Simulation summary

[HSE06 ΔSCF on r2SCAN+rVV10 geometries] dried amorphous SiO2 surface with strained, exposed Si and a free OH density of 1.4 nm⁻², surface O atom (bonded to Si, and to Si of the adsorbate; 0.9 Å below the adsorbate-free surface's top heavy atom) beside reacted SiH(NMe2)3 (split into C4H13N2Si (on O) and C2H6N (on Si)), adsorbed at an areal density of 0.69/nm² (remark: its lab check passed, but had no case like this; one small patch, and a learned potential made the glass; the surface is metastable, as it has a lower form; other products may be lower): O 1s core ionization energy (relative to the vacuum level of the surface with no adsorbate, calibrated using one experimental peak) = 537.57 eV, EB(O 1s) − EB(substrate O 1s) = -0.59 eV
[HSE06 ΔSCF on r2SCAN+rVV10 geometries] hydroxylated m-HfO2(-111) with 2.3 terminal OH, 2.3 bridging OH and 2.3 H2O per nm², surface O atom (bonded to 4 Hf; 3.0 Å below the surface's top heavy atom; one of 6 alike) (remark: its lab check passed, but had no case like this): O 1s XPS binding energy on the vacuum scale with single-line experimental calibration = 535.12 eV, EB(O 1s) − EB(substrate O 1s) = 0.40 eV
[PBEsol ΔSCF on r2SCAN+rVV10 geometries] Ir(111), with a quarter layer of O in fcc hollows (2×2), surface O atom (bonded to Ir, and to C of the adsorbate; 0.8 Å above the adsorbate-free surface's top heavy atom) beside reacted pyridine (split into C5H4N (on Ir and O) and H (on Ir)), coverage 0.98 per nm² (remark: its lab check passed, but had no case like this; other products may be lower): O 1s BE (vs. EF, one-point calibration to experiment) = 530.94 eV
[PBEsol ΔSCF on r2SCAN+rVV10 geometries] hydroxylated α-Al2O3(0001) termination with 15.3 μ-OH/nm², surface O atom (bonded to 2 Al, and to Ga of the adsorbate; accepting an H bond from O; level with the adsorbate-free surface's top heavy atom) beside the adsorbed product of the step O-H* + GaMe3 → O-GaMe2* + CH4, adsorbed at an areal density of 0.73/nm² (remark: its lab check passed, but had no case like this; the product may have lower forms): O 1s core ionization energy (relative to the vacuum level of the surface with no adsorbate, calibrated using one experimental peak) = 534.07 eV, EB(O 1s) − EB(substrate O 1s) = -0.27 eV